Calculated properties

| formula | symmetry | functional | remark | E_mix (ref. BaNb2O6 and SrNb2O6, both Pbam) [meV/atom] |
|---|---|---|---|---|
| Ba1 Nb4 O12 Sr1 | P2/m | PBE0-1/3 | doubtful: the cell and its end members may not have kept one structure | 3.964 |